Simulation summary

compound; system; method; remark; quadrupole coupling C_Q of ⁷¹Ga [MHz]
InGaZnO₄ quenched into the amorphous state at 270 K ps⁻¹; Ga atom (bonded to 4 O at 1.82 to 1.90 Å), defect-free, quenched sample 4; r2SCAN with semicore states; "such values missed their lab check; a learned potential made the glass"; -19.7